First-principles data

When FeIn2S4 (P-3m1) is calculated with r2SCAN+rVV10 (remark: the magnetic order is undecided), the magnetization M is 0.0 μB per atom.
When Ba2TeF2 (I4/mmm) is calculated with r²SCAN, the magnetization M is 0.0 μB per atom.
We ran r²SCAN on Na3V4O12 (P1) and found that its magnetization M is 0.0 μB per atom.
When β-CuSe is calculated with rev-vdW-DF2, the magnetization M is 0.0 μB per atom.